Simulation summary

According to HSE06 hybrid DFT, RbNaO (P4/nmm, No. 129) has a calculated least direct gap of 3.80 eV. According to r2SCAN meta-GGA, Ag₂ScRuO₅ (C2/m, No. 12) has a calculated least direct gap of 0.17 eV. According to r2SCANh, Au₂NbSbO₆ (C2/m, No. 12) has a calculated least direct gap of 2.42 eV, a density of 7.97 g/cm³ and an energy above competing phases of 71 meV/atom. According to HSE06 hybrid DFT, Ag2Cu2FeGa3Se8 (P-4m2) has a calculated least direct gap of 1.09 eV and a calculated band gap with spin-orbit coupling of 1.05 eV. At the r2SCAN+rVV10 level, LaRuSiO₅ (C2/c, No. 15) shows a calculated least direct gap of 0.49 eV. According to r2SCAN+rVV10, HoMnPS (P2₁/m, No. 11) (remark: 4f levels left out) has a calculated least direct gap of 0.79 eV. At the HSE06 hybrid DFT level, CdZnGe₂P₄ (I-4, No. 82) shows a calculated least direct gap of 1.89 eV, a density of 4.36 g/cm³ and an energy above competing phases of 10 meV/atom. At the HSE06 hybrid DFT level, Be₄Mn₂B₂O₁₁ (Cc, No. 9) shows a calculated least direct gap of 3.06 eV, a density of 3.90 g/cm³ and an energy above competing phases of 75 meV/atom. At the HSE06 hybrid DFT level, SrMg₂Se₄ (Immm, No. 71) shows a calculated least direct gap of 2.19 eV. At the r2SCAN meta-GGA level, SrZrO3 (Pnma) shows a calculated least direct gap of 4.31 eV. According to r2SCAN meta-GGA, Zn₂MoO₅ (Pnma, No. 62) has a calculated least direct gap of 2.76 eV. At the HSE06 hybrid DFT level, AgReO₄ (F-43m, No. 216) shows a calculated least direct gap of 4.93 eV. According to r2SCAN meta-GGA, SrLaNbO5 (Pna21) (no spin) has a calculated least direct gap of 3.96 eV. When AlTaO4 (alumotantite, Pbcn) is measured, the density is 7.47 g/cm³. According to HSE06 hybrid DFT, AlTaO₄ (I4₁md, No. 109) has a calculated least direct gap of 4.35 eV, a density of 7.32 g/cm³ and an energy above competing phases of 52 meV/atom. At the r2SCAN meta-GGA level, MgAl₂TiO₆ (R3, No. 146) shows a calculated least direct gap of 3.99 eV. At the r2SCAN+rVV10 level, CaMnTiN3 (C2/m) shows a calculated least direct gap of 1.09 eV. In the lab, CuGaSe2 (I-42d) shows a band gap of 1.7 eV (chalcopyrite) and a band gap of 1.71 eV (chalcopyrite). At the HSE06 hybrid DFT level, chalcopyrite CuGaSe₂ (I-42d, No. 122) shows a calculated least direct gap of 1.41 eV and a calculated band gap with spin-orbit coupling of 1.34 eV. According to r2SCAN meta-GGA, CsHgBi (P2₁/m, No. 11) has a calculated least direct gap of 0.88 eV. According to HSE06 hybrid DFT, Cu₃ZnBeO₅ (P4₂mc, No. 105) has a calculated least direct gap of 2.91 eV, a density of 5.64 g/cm³ and an energy above competing phases of 48 meV/atom. According to HSE06 hybrid DFT, GeV₂O₅ (C2/c, No. 15) has a calculated least direct gap of 2.64 eV and a calculated band gap with spin-orbit coupling of 2.62 eV. At the r2SCAN meta-GGA level, Ba₃YN₃ (Cmc2₁, No. 36) shows a calculated least direct gap of 1.80 eV. According to r2SCAN+rVV10, TcClF₃ (P4₂/mnm, No. 136) has a calculated least direct gap of 2.09 eV. According to HSE06 hybrid DFT, MgHgTe2 (I-42d) has a calculated least direct gap of 1.63 eV and a calculated band gap with spin-orbit coupling of 1.35 eV. At the r2SCAN meta-GGA level, YZnGaO₄ (P-1, No. 2) shows a calculated least direct gap of 2.29 eV.